At the DFT-PBE level, NiAg2Hg in C2/m, No. 12 (-0.8% biaxial strain parallel to (100)) shows a longest distance from Hg to its first shell of neighbours of 3.043 Å and a strain normal to the (100) plane of 1.117 %. At the DFT-PBE level, Mo in Im-3m, No. 229 shows a bulk modulus of 259 GPa. When Mo (Im-3m) is measured, the bulk modulus is 261.2 GPa (bcc, polycrystal, 298 K). At the GFN1-xTB (tight binding) level, zinc blende SnSi (Pmm2 ordering, 100% unlike pairs) shows a volume of 27.4 Å³ per atom. At the DFT-PBE level, MgZnTe2 in R3m shows a calculated smallest direct gap of 1.250 eV. According to HSE06@PBE, BaHgO2 in R-3m, No. 166 (+2.4% uniaxial strain parallel to [1-100]) has a calculated band gap of 3.83 eV. According to GW (G0W0@PBEsol), HfGeO4 in Cmmm, No. 65 (+3% biaxial strain parallel to (001)) has a calculated band gap of 3.43 eV. According to DFT-PBE, CaCu3Zn2 in Cmmm, No. 65 (-2% biaxial strain parallel to (010)) (remark: doubtful) has a mean in-plane stress, positive in tension of -2.907 GPa. At the DFT-PBE level, Ti3W3Zn4 in Amm2, No. 38 shows a volume of 15.4 Å³ per atom. According to DFT-PBE, Li2TaNbO6 in R3 (at 7.5 GPa) has a calculated smallest direct gap of 4.109 eV. At the MACE-MPA-0 (machine-learned potential) level, rock salt NaF (-2% uniaxial strain parallel to [110]) shows a lowest optical phonon at the zone centre (negative if imaginary) of 196.2 cm⁻¹. At the SevenNet-l3i5 (machine-learned potential) level, HfTi3Si8 in C222 shows a volume of 14.6 Å³ per atom. According to PBE+D3(BJ), InGaS2 in P6_3mc, No. 186 has an elastic constant C13 of 11.21 GPa, an elastic constant C33 of 40.05 GPa, an elastic constant C44 of 10.01 GPa and a Poisson's ratio (Hill average) of 0.255. At the DFT-PBEsol level, Hf7ZrN8 in P-6m2, No. 187 shows a lattice constant a of 3.125 Å, a lattice constant c of 21.55 Å, a density of 13.23 g/cm³, a mean distance to the nearest neighbour of 2.247 Å, a shortest distance from N to its first shell of neighbours of 2.240 Å and a longest distance from N to its first shell of neighbours of 2.273 Å. According to DFT-PBE, α-MgH2 in P42/mnm has a hole mass (harmonic mean over directions) of 0.999 m_e. According to DFT-PBEsol, MoFeCo3Cu3 in P-4m2, No. 115 has a formation energy of 0.16 eV per atom. According to DFT-r2SCAN, Cd8Se3Te5 in Pm, No. 6 has a shortest distance from Te to its first shell of neighbours of 2.796 Å and a longest distance from Te to its first shell of neighbours of 2.847 Å.